Computed values

m-Hf0.5Zr0.5O2 (010) slab in vacuum (P21/c, 4 cation layers), Hf planes alternating with Zr planes, no capping or adsorbates | PBEsol on r2SCAN+rVV10 geometries (remark: not checked against measurements; the film left that phase as it relaxed, and what it became depends on the search) | surface excess energy per unit area relative to the parent crystal, averaged over both sides 1.206 J m-2 | ΔE vs. bulk monoclinic (P21/c) 500.0 meV per cation | magnitude of the vacuum-level step across the film 0.00 eV
a free-standing (101) film of 3 cation layers cut from tetragonal (P42/nmc) HfO2, indexed on a 3.6 × 3.6 × 5.2 Å cell, in-plane lattice relaxed, with areas as cut, bare | HSE06 on r2SCAN+rVV10 geometries (remark: not checked against measurements; the film left that phase as it relaxed, and what it became depends on the search) | surface excess energy per unit area relative to the parent crystal, averaged over both sides 0.927 J m-2 | ΔE vs. bulk monoclinic (P21/c) 585.9 meV per cation | magnitude of the vacuum-level step across the film 0.00 eV
unsupported 4-cation-layer (111) slab cleaved from ferroelectric o-ZrO2 (Pca21), c as the polar axis, unpassivated | r2SCAN on r2SCAN+rVV10 geometries (remark: not checked against measurements; includes the effect of the field from its faces' net charge) | surface excess energy per unit area relative to the parent crystal, averaged over both sides 1.319 J m-2 | ΔE vs. bulk monoclinic (P21/c) 520.9 meV per cation